Within HISS, oxygen-vacancy–fluorine complex near the amorphous SiO₂/amorphous InGaZnO₄ interface (model no. 2) (in the amorphous SiO₂, 5.7 Å away from interface 1) (remark: one site in one model; not checked against measurements) is found to have a binding energy with respect to atomic F (positive = exothermic binding), q = +1 → +1 of 7.19 eV, a binding energy with respect to atomic F (positive = exothermic binding), q = 0 → 0 of 3.75 eV, an E_bind of F (isolated-atom reference, positive = stable against loss of the atom), EF at the amorphous InGaZnO₄ VBM of 3.83 eV, an energy released on binding a free F atom, with the Fermi level at mid-gap of amorphous InGaZnO₄ of 5.61 eV and an energy gain on capture of a free F atom (positive if bound), Fermi level at the a-InGaZnO₄ conduction band minimum of 4.49 eV. An O atom (bonded to 1 In, 1 Ga and 2 Zn; 3.14 Å from the defect) at interstitial H (charge -1; as H on metal; nearest metals Zn at 1.7 Å, Ga at 1.9 Å, Zn at 2.6 Å, Ga at 2.9 Å and In at 3.0 Å) in a-InGaZnO (In:Ga:Zn = 1:2:1) was studied in r²SCAN (remark: not checked against measurements; a learned potential made the glass; usually not the lowest form at this charge; includes a lasting rearrangement of the glass; without the cell's charged background, about 0.2 eV higher per unit of positive charge; with the core hole its sign may differ), where its initial-state O 1s core-level shift (CLS) from the mean O binding energy in the defect-free film equals -0.69 eV and its initial-state O 1s core-level binding energy shift relative to the same atom in the defect-free structure equals 0.18 eV. SiF₂CH₃* → SiFCH₃* + F* on the Si-terminated TaSi₂(101̄2) surface was studied in r2SCAN+rVV10//rev-vdW-DF2 (remark: not checked against measurements), where its reaction energy at infinite separation of the adsorbed species equals 0.38 eV. Within rev-vdW-DF2, the CNH adsorbate on Co(0001) (remark: this method missed its lab check) is found to have an E_f [CH₄(g)/NH₃(g)/H₂(g) reference] of 1.76 eV. Within transition-state theory on optB88-vdW//r2SCAN+rVV10 (no better than guessing on published processes), the initial uptake of tetrakis(dimethylamido)molybdenum after the inhibitor bis(dimethylamino)dimethylsilane (100 Pa; a full layer wherever it stays) on bare W(110) versus amorphous Si₃N₄ with surface densities of 4.3 nm⁻² NH₂ and 4.3 nm⁻² NH (P_prec = 10 Pa) (remark: r2SCAN+rVV10 missed its lab check on sticking probabilities; first steps on ideal surfaces, not a film's selectivity; one patch of a glass that a learned potential made; the reference surface relaxed to a lower form; the slab has a lower form; this approach missed its lab check on selectivity; uptake on W(110) may be too high) is found to have a log10 of the W(110)/Si₃N₄ uptake rate ratio at 150 °C of -17.8, a log10 of the W(110)/Si₃N₄ uptake rate ratio at 250 °C of -15.1 and a log10 of the W(110)/Si₃N₄ uptake rate ratio at 350 °C of -13.2. Within scalar-relativistic PBE0, an isolated Ar⁰–Mo⁰ atom pair (lowest potential curve found, separated-atom asymptote set to zero) (remark: not checked against measurements) is found to have an interaction energy at a separation of 2 Å of 3.219 eV, an interaction energy at a separation of 2.2 Å of 1.630 eV, an interaction energy at a separation of 2.4 Å of 0.864 eV, an interaction energy at a separation of 2.6 Å of 0.479 eV, an interaction energy at a separation of 2.8 Å of 0.274 eV and an interaction energy at a separation of 3 Å of 0.159 eV. Within ωB97M-V//ωB97X-D3(BJ), the gas-phase dissociation GaMe(OMe)⁺ → GaMe + OCH3⁺ (rearranged) (remark: not checked against measurements) is found to have an energy change on dissociation at 0 K of 2.81 eV. An Al atom (bonded to 4 O at 1.70 to 1.82 Å; 3.0 Å into the amorphous Al2SiO5 from the interface at the Ga face (0001) of GaN) in a stack of (0001) GaN capped with Al₂SiO₅ was studied in HSE06 (remark: one small model of the interface), where its aluminum partial atomic charge (IAO scheme, ground state) equals 1.34 e. Within r²SCAN, interstitial H next to interstitial O in bixbyite In2O3 [Ia-3] (charge +1, C1 symmetry, local vibrational mode: the 3rd highest of 4, a bend or wag of H across its bond to O) is found to have a KE(defect H)/KE(mode) of 0.92, a fractional contribution to the kinetic energy of the mode from one oxygen atom located 1.02 Å from the defect hydrogen of 0.04, a modal KE fraction (O neighbor, 1.48 Å from defect O) of 0.02 and an angular deviation from ⟨111⟩ of the motion of the hydrogen atom in the defect of 2 degrees. Titanium-site silver in TiC [Fm3̄m] was studied in optB86b-vdW on r2SCAN geometries (remark: not checked against measurements), where its dissolution energy of Ag with elemental bulk Ag and Ti as reference states equals 7.45 eV. Within PBE0-D3(BJ) on r2SCAN+rVV10 geometries, one Kr atom in Si₂₇C₁₈O₄₅H₅₄ model of organosilicate glass (SiCOH) with a methyl-to-silicon ratio of 2:3 (one amorphous cell, at the diffusion path's bottleneck, nearest atom 1.68 Å from its center in the gas-free matrix, minimum penetrant–matrix distance Kr–H 2.74 Å) (remark: not checked against measurements; the glass is a bond-switching model) is found to have a permeation barrier (highest point on the lowest-barrier path through the glass, relative to the free gas) of 0.36 eV and a migration energy Em (deepest site to the peak of the lowest-barrier path across the glass) of 0.59 eV. Within scalar-relativistic MP2, an isolated Mg⁰–Tc⁰ atom pair (spin treatment: unrestricted, state: lowest found) (remark: unlike r2SCAN's) is found to have a twice the total spin projection (2S_z) at 0.6 Å of 3 and a twice the total spin projection (2S_z) at 2.2 Å of 5. Ga on Al's site in alpha-Al2O3 [R-3c] (charge -2, Ga relaxed off the site, no free-carrier scattering, 1e20 defects/cm³) was studied in HSE06 (partly with r2SCAN force constants) + T-matrix and Boltzmann transport (remark: the same calculation in r2SCAN missed its lab check on dopants that give free carriers; the defect's scattering is probably a little low; may not be converged in the phonon mesh), where its phonon thermal conductivity normal to the c-axis at 300 K equals 25.4 W/m-K and its lattice thermal conductivity along the c axis at 300 K equals 26.0 W/m-K. the (201) twin boundary in the monoclinic phase of HfO₂ was studied in r²SCAN, where its distance from the centre of the largest interstitial void to the nearest atomic nucleus equals 2.35 Å. Within PW6B95-D3(BJ)//ωB97X-D3(BJ), the gas-phase abstraction pathway from In(CH₃)₃ + OH to In(CH₂)(CH₃)₂ + H₂O is found to have an enthalpy of reaction at 298 K of -68.7 kJ/mol. Within RPBE + Boltzmann transport, C15 ZrMo2 [Fd-3m] (remark: the same calculation in r2SCAN missed its lab check) is found to have a phonon-limited electrical resistivity at 295 K of 13.5 micro-ohm cm, a phonon-limited electrical resistivity at 373 K of 17.5 micro-ohm cm and a phonon-limited electrical resistivity at 673 K of 32.8 micro-ohm cm.